First-principles data

| Compound | Space group | Case | Theory | Remark | net spin moment [μB/atom] | experiment |
|---|---|---|---|---|---|---|
| Co2B | No. 140 | - | LDA | - | 0.74 | saturation moment per atom = 0.507 μB (printed per 3d atom) |
| CrBr3 | - | sheet | revPBE | - | 0.75 | - |
| Sc2MnS3 | No. 71 | - | revPBE | not the ground state | 0.69 | - |
| TaVTi2O8 | No. 71 | - | r2SCAN | - | 0.17 | - |
| TiHf2NbO8 | C2/m | - | HSEsol | - | 0.08 | - |
| V2CoNi3Sn2 | No. 224 | - | WC | - | 0.33 | - |
| FePdNi2(1 0 0) surface | No. 139 | 3.6 Å thick film | PBEsol | - | 1.20 | - |
| BaCuF4 | No. 36 | - | HSE06 | - | 0.17 | - |